1. an O vacancy near the interface of amorphous HfO2 on amorphous InGa3Zn2O8, 2.6 Å into the amorphous InGa3Zn2O8 from interface 2, total charge +2, reaction: H in the O vacancy + H on a nearby anion → the vacancy + H2: HSE06 + transition-state theory with a kT/h prefactor (remark: one path at one site in one model; not checked against measurements) log10(k_reverse [s⁻¹]) at 125 °C, incl. ZPE 10.6, log10(k_reverse [s⁻¹]) at 400 °C, incl. ZPE 11.8
2. amorphous SiO2, reaction Si-O + HF → Si-F + H-O of one molecule with one Si-O bond, at one 1.63 Å bond picked as typical, with the attacked Si bonded to 4 O, and the leaving O to 2 Si at an angle of 128° to the bond: transition-state theory on r2SCAN+rVV10 (remark: not checked against measurements; a learned potential made the glass; no tunnelling or back reaction) log₁₀ A (pre-exponential factor A in s⁻¹, with zero-point correction, 25 °C) 12.6, log₁₀ k (k in s⁻¹, from the reactant complex, 400 °C) 2.6, log10(r/s⁻¹) for the per-bond rate r at 400 °C and an equilibrium gas pressure of 1 bar -0.8, log₁₀ A (pre-exponential factor A in s⁻¹, with zero-point correction, 400 °C) 11.9, log₁₀ k (k in s⁻¹, from the reactant complex, 900 °C) 6.3, log10(r/s⁻¹) for the per-bond rate r at 900 °C and an equilibrium gas pressure of 1 bar 1.8
3. initially bare Si0.5Ge0.5(100), with buckled dimers (p(2×2)), after adsorbing 1.6 HCl per nm², surface unit cell of 1.23 nm²: HSE06//r2SCAN+rVV10 (remark: one random arrangement of the alloy; r2SCAN+rVV10 missed its lab check on level shifts) highest occupied state of the slab's upper half relative to the vacuum level -5.61 eV, LUMO energy of the top half of the slab with respect to the vacuum level -4.72 eV
4. Ir(111)-(2×2)-O (θ = 1/4, fcc sites), F atom (bonded to Ir of the surface) of reacted CF (split into CO (with O from the slab, on Ir) and F (on Ir)), coverage 0.98 × 10¹⁴ cm⁻²: r2SCAN ΔSCF on r2SCAN+rVV10 geometries (remark: not checked against measurements; other products may be lower) F 1s binding energy plus the adsorbate-free surface's work function minus the 1s binding energy of F bonded to H in gaseous HF -6.84 eV, F 1s initial-state shift vs. H-bound F in HF(g), adsorbate-free surface work function added -0.94 eV, final-state term of ΔBE(F 1s) vs. F bonded to H in gas-phase HF, after adding the work function Φ of the adsorbate-free surface -5.90 eV
5. protonolysis reaction SiCl4(g) + HN(CH3)2(g) → SiCl3N(CH3)2(g) + HCl(g): ωB97M-V//ωB97X-D3(BJ) H(products) − H(reactants) at 298 K 7.8 kJ mol⁻¹, Gibbs free energy of reaction at 100 °C and 1 bar 8.8 kJ mol⁻¹, Gibbs free energy of reaction at 200 °C and 1 bar 9.5 kJ mol⁻¹, Gibbs free energy of reaction at 300 °C and 1 bar 10.0 kJ mol⁻¹, Gibbs free energy of reaction at 400 °C and 1 bar 10.5 kJ mol⁻¹
6. amorphous indium gallium zinc oxide with an atomic ratio of In:Ga:Zn = 10:1:1, O atom (bonded to 3 In; 3.10 Å from the defect) at interstitial H (charge +1; as a hydroxyl; nearest metals In at 2.5 Å, In at 2.6 Å, Zn at 2.8 Å, In at 3.1 Å and Ga at 3.3 Å): DFT (r2SCAN) (remark: such values missed their lab check; a learned potential made the glass) ¹⁷O C_Q 2.31 MHz, electric field gradient asymmetry parameter 0.65
7. In(HO2)(OH)(H2O)4⁺ (aq), octahedral, singlet, ligand bound by 1 O, protonated at O; ligand, in any protonation state: peroxide: ωB97M-V/SMD//B3LYP-D4 with no outer waters IAO charge on In 1.62 e, HO2 ligand charge (IAO) -0.60 e, mean q_IAO per H₂O ligand 0.15 e, partial charge on the hydroxide ligand from intrinsic atomic orbital analysis -0.61 e, most positive IAO partial charge among the hydrogen atoms 0.439 e
8. amorphous indium gallium zinc oxide with an atomic ratio of In:Ga:Zn = 1:4:1, O atom (neighbours Ga at 1.81 Å (which has 3 O), Ga at 1.93 Å (5 O), Zn at 2.07 Å (5 O), Ga at 2.28 Å (5 O); 3.01 Å from the defect) at an O vacancy (charge +1; the missing O was bonded to 2 Ga and 1 Zn; nearest metals Ga at 1.8 Å, Ga at 1.9 Å, Zn at 2.2 Å, Zn at 3.6 Å and Zn at 3.7 Å): HSE06 on r2SCAN geometries (remark: a learned potential made the glass; this form is never the stable one in HSE06) s-channel spin population in the atom's projector augmented-wave sphere 0.003 electrons, p-orbital spin population in the atom's PAW sphere 0.047 electrons
9. amorphous organosilicate dielectric (SiCOH) averaging 0.67 methyl groups per silicon atom (simulated as Si27C18O45H54), reaction Si-O + CH3OH → Si-OCH3 + H-O of one molecule with one Si-O bond, 3 typical bonds, averaged: r2SCAN on r2SCAN+rVV10 geometries (remark: the same calculation in r2SCAN+rVV10 missed its lab check on reaction energies; the glass is a bond-switching model) reaction energy relative to the gas-phase molecule and the pristine glass (negative = exothermic) 0.42 eV
10. interstitial hydrogen in amorphous indium gallium zinc oxide (In:Ga:Zn = 1:1:4), 156-atom supercell, sample 1: hybrid DFT (HSE06) (remark: a learned potential made the glass; the activation energy is too high, to judge by measurements) percolation threshold energy for long-range hopping above the most stable site, charge state +1 1.22 eV
11. gas-phase abstraction Co(acac)2 + H → Co(CH3C(O)CHC(CH2)O)(acac) + H2, acac: acetylacetonate: transition-state theory with Eckart tunneling on ωB97M-V//ωB97X-D3(BJ) (remark: not checked against measurements) log10 of the per-collision reaction probability at 100 °C in the high-pressure limit -5.7, log10 of the per-collision reaction probability at 200 °C in the high-pressure limit -5.0, log10 of the per-collision reaction probability at 300 °C in the high-pressure limit -4.4, log10 of the per-collision reaction probability at 400 °C in the high-pressure limit -4.0
12. amorphous Si3N4 with 4.3 NH2 and 4.3 NH per nm², reaction N-H* + Mo(NtBu)2(NMe2)2 → N-Mo(NtBu)2(NMe2)* + HNMe2 (Mo(NtBu)2(NMe2)2 = bis(tert-butylimido)bis(dimethylamido)molybdenum) at a full inhibitor layer of acetylacetone (enol) (bound by Hacac + NH2* → C5H7O2* + NH3; 3.4 per nm²), less one molecule per cell,, 1.16 nm² cell, gas at 10 Pa: transition-state theory on r2SCAN+rVV10 (remark: not checked against measurements; from a constrained structure, not a true saddle; its edge-sharing tetrahedra may be unusually reactive; one patch of a glass that a learned potential made; the slab has a lower form; with estimated vibrations) log10 of the reverse rate constant in s⁻¹ at 250 °C 9.3, log10 of the reactive sticking coefficient at 250 °C -32.2